LDA gives the Mg-La-Cu-Ag compound Mg6La4CuAg [Fmm2, #42] (remark: doubtful: it includes the strain energy of another functional's geometry) a ΔE_mix vs. Pmm2 Mg3La2Ag and Pmm2 Mg3La2Cu of 1.981 meV atom⁻¹.
r2SCAN gives In4GaP3Sb2 [R3m] (+1.6% biaxial strain in the (11-20) plane) a lowest zone-centre optic mode frequency (negative when imaginary) of 29.68 cm^-1.
r2SCAN gives rock-salt MgSe [Fm-3m] a volume per atom of 20 Å3/atom.
SG4 gives MoRu3Al2 [P4/mmm] (on the lattice of MoRu3Si2) (remark: without LO-TO splitting) a top zone-centre optical mode of 369 cm^-1.
SCAN+rVV10 predicts that ordered NbS0.75Se1.25 [P3m1, #156] has a mean density of states in a window of roughly ±0.4 eV centred on EF of 0.698 states/eV per atom.
PET-OMat-S (machine-learned potential) predicts that C3GeSi6 [R3m, #160] has a heat of formation of 0.3 eV per atom.
LDA gives lead tin selenide (PbSnSe2) [P4/mmm, #123] (+1.6% biaxial strain in the (001) plane, other dimensions held) an energy relative to the unstrained structure of 6.280 meV atom⁻¹ and a ⟨σ∥⟩ (tension positive) of 2.393 GPa.
LDA predicts that AgAlO2 [P63/mmc] (+3.38% shear strain between [11-20] and [0001]) has a theoretical lowest direct bandgap of 2.522 eV.